DFT results

Within HSE06@PBE, a sheet of InGaS2 [R3m] (1 layer) (remark: doubtful) is found to have a CBM depth below vacuum of 4.21 eV.